First-principles data

Compound, Symmetry, Case, Functional, Remark, Result
HfZr5S2Se10, P1, -, HSE06+D3, -, volume per atom 25.5 Å^3/atom
Ca2RhPt3, R-3m, "neutral C interstitial, 24-atom cell, from the pure elements", rev-vdW-DF2, doubtful: it includes the strain energy of another functional's geometry, E_form 2.62 eV
scandium gallium aluminum nitride (Sc2GaAl5N8), Cm, "neutral V_{Al} defect (site 4 of 4), relative to the pure elements, supercell of 64 atoms", mBEEF, doubtful: it includes the strain energy of another functional's geometry, E_form 8.69 eV
intermetallic Ag2Cu3, -, "thin (101)-oriented layer, thickness of about 8 Å, with substitution of the outermost Ag by In", DFT (PBEsol), -, vacuum work function 4.23 eV